Computed values

crystal  symmetry  functional  remark  result
orthorhombic In2IrSc3  Cmmm  DFT-r2SCAN  -  real part of the relative permittivity at 633 nm 2.4; imaginary dielectric function ε_2(633 nm) 18
monoclinic Cu4Dy4Rb2S9  C2/m  DFT-r2SCAN  4f levels left out  distance to the convex hull 0.0 meV/atom; ρ_calc 5.51 g/cc
monoclinic BaCoO3  C2  r2SCAN+U  -  magnetic moment per atom 0.1 Bohr magnetons per atom
orthorhombic Bi2CoO8Sb  Cmmm  r2SCAN+U  -  main component V_zz of the EFG tensor at Bi 13.9 ×10²¹ V/m²; asymmetry parameter η of the Bi EFG tensor 0.01; size of the Bi NMR quadrupolar coupling C_Q 142 MHz; position of the highest-frequency peak in the bismuth NQR spectrum 23.7 MHz; main component V_zz of the EFG tensor at Co -8.00 ×10²¹ V/m²; asymmetry parameter η of the Co EFG tensor 0.86
orthorhombic AlGe3Y3  Cmcm  DFT-r2SCAN  -  dip position in the reflection spectrum 490 nm; reflectance at the dip 45 %
triclinic MgO12V5  P1  r2SCAN+U  -  average atomic basin volume of magnesium from Bader analysis 4.6 Å³; average atomic basin volume of vanadium from Bader analysis 6.9 Å³; average atomic basin volume of oxygen from Bader analysis 12.6 Å³
filled skutterudite P12Ru4Sr  -  DFT-r2SCAN  -  average atomic basin volume of strontium from Bader analysis 16.1 Å³; average atomic basin volume of ruthenium from Bader analysis 15.3 Å³; average atomic basin volume of phosphorus from Bader analysis 15.6 Å³
trigonal As2Pb2S6Sn  P-3  r2SCAN+rVV10 shifted to the HSE06 gap  -  computed onset–gap separation (E_onset − E_gap) 0.49 eV; absorption threshold for vertical transitions at α = 10 μm⁻¹ 1.87 eV; direct absorption coefficient at 589 nm 21 per μm; ideal solar cell efficiency for a 0.5 μm thick absorber with direct absorption only 18.4 %
orthorhombic CsGdMnO3  Cmcm  r2SCAN+U  -  electron density-of-states effective mass 0.53 mₑ; conduction-band effective DOS at 300 K 9.6e+18 cm⁻³; energy separation to the next conduction band of the same spin 0.13 eV; hole effective mass 9.3 mₑ; m_h* (DOS) 8.4 mₑ; effective density of states in the valence band at 300 K 6.1e+20 cm⁻³
triclinic Br8K2TlW  P-1  r2SCAN+U+rVV10  -  effective density of states in the valence band at 300 K 8.6e+19 cm⁻³; energy offset ΔE to the next same-spin valence band 0.88 eV; ΔE to VB top of opposite spin 0.46 eV
tetragonal CrRh2Sc  P4/mmm  DFT-r2SCAN  -  dip position in the reflection spectrum 390 nm; reflectance at the dip 41 %
PdAu2In3  Cmmm  DFT-r2SCAN  -  volume 21 Å3/atom
monoclinic BeBr4CsLi  P21/m  r2SCAN+rVV10 shifted to the HSE06 gap  -  refractive index in the long-wavelength limit 1.77; high-frequency relative permittivity 3.13; refractive index at a wavelength of 589 nm 1.80; long-wavelength birefringence 0.008; birefringence at 589 nm 0.008; Abbe number (ν_d) 40
monoclinic Ni2PdSi2  C2/m  DFT-r2SCAN  -  reflectance at 450 nm 45 %; reflectance at 550 nm 52 %; reflectance at 633 nm 52 %; reflectance at 650 nm 51 %
Y2Pt2Au  P4/mbm  DFT-r2SCAN  metallic, and in good metals electrons carry most of the heat  Pugh's ratio B/G 3.42; longitudinal wave speed c_L 3.64 km/s; transverse speed of sound 1.67 km/s; mean sound velocity v_m 1.88 km/s; Θ_D 202 K; κ_L,min 0.51 W/mK
trigonal Ge4K2O7  P-3m1  DFT-r2SCAN  -  distance between the nearest germanium and oxygen atoms 1.73 Å; distance between the nearest potassium and oxygen atoms 2.85 Å
tetragonal Ag3GeSr  I4mm  DFT-r2SCAN  -  size of the Ge NMR quadrupolar coupling C_Q 21.4 MHz; position of the highest-frequency peak in the germanium NQR spectrum 3.56 MHz
monoclinic Au2La4Pt5  P2/m  DFT-r2SCAN  -  C44 31.6 GPa; C55 25.4 GPa; C66 19.1 GPa; C15 -20.4 GPa; C25 2.2 GPa; C35 -7.3 GPa
tetragonal GaRu2Sc3  P4/mmm  DFT-r2SCAN  -  unscreened plasma frequency 5.06 eV; rms electron group velocity at E_F 5.77 ×10⁵ m/s; λ × ρ_0 11.9 ×10⁻¹⁶ Ω m²; ħω_p,min 3.77 eV; ħω_p (max) 5.59 eV; ρλ product along the best axis 9.97 ×10⁻¹⁶ Ω m²
Y3MnFe8  R3m  DFT-r2SCAN  -  volume 16 Å3/atom
tetragonal Bi2CCa2Sc2  I4/mmm  DFT-r2SCAN  -  solar absorptance α_s (opaque) 61 %; T_lum (film thickness 10 nm) 32 %; hyperbolic bandwidth 0.00 eV; average interband ε₂ between 800 and 2500 nm 9.9
hexagonal MoS2Te2W  P-6m2  r2SCAN+rVV10  -  DOS at E_F 0.059 per eV per atom
KCm(NH2)4  C2/c  DFT-r2SCAN  -  n(K 3p) per atom summed over filled states 6.0; band center ε_3p − E_VBM of occupied K states -13.01 eV; per-atom curium 6d orbital population (occupied states) 1.2; occupied Cm 6d band center relative to the VBM -2.66 eV; per-atom curium 5f orbital population (occupied states) 7.1; occupied Cm 5f band center relative to the VBM -1.08 eV
tetragonal CsK3S2  P-4m2  DFT-HSE06  -  computed band-gap energy 2.9 eV
tetragonal O4PtRh  I41md  DFT-r2SCAN  -  paramagnetic Curie temperature θ_p 104 K
BaRuInGa2  P4/mmm  DFT-r2SCAN  -  reflectance at 450 nm 46 %; reflectance at 550 nm 46 %; reflectance at 633 nm 45 %; reflectance at 650 nm 44 %
triclinic C16H38I2N4O2  P-1  r2SCAN + spin-orbit coupling  -  valence-band spin splitting 0.00 meV; spin-splitting parameter α of the valence band 0.00 eV Å; magnitude of the conduction-band spin splitting 0.00 meV; linear spin-splitting coefficient of the conduction band 0.00 eV Å
tetragonal Cu2MnRh5  I4/mmm  DFT-r2SCAN  -  magnetic moment per atom 0.0 Bohr magnetons per atom
tetragonal CTi2ZnZr  P4/mmm  DFT-r2SCAN  -  σ_abs/V for a small spherical nanoparticle in water at λ = 400–700 nm 13 μm²/μm³; σ_abs/V for a small spherical nanoparticle in water at λ = 700–1350 nm 4.1 μm²/μm³
CaRhTeO6  P-31c  DFT-r2SCAN  -  magnetic moment per atom 0.1 Bohr magnetons per atom
orthorhombic In2RhZr  Cmcm  DFT-r2SCAN  -  volume 20 Å3/atom
LaFeCuAl5  Imm2  DFT-r2SCAN  -  C44 56.3 GPa; C55 64.3 GPa; C66 83.2 GPa